How well do first-principles methods describe Sc3CPb (Pm-3m)?

Lattice constant a: expt.: 4.528 Å (cubic antiperovskite) | calculated: DFT-PBEsol 4.51 Å; DFT-PBE 4.56 Å